Computed values

When Al₄CuNi₁₅ (P4/mmm, #123) is calculated with DFT (r2SCAN), the plasma energy ħω_p is 3.67 eV, the √⟨v_F²⟩ is 3.07 ×10⁵ m/s, the ρλ is 13.2 ×10⁻¹⁶ Ω m², the ωp,min is 3.06 eV, the ħω_p (max) is 3.94 eV and the resistivity–mean free path product along the best axis is 11.3 ×10⁻¹⁶ Ω m².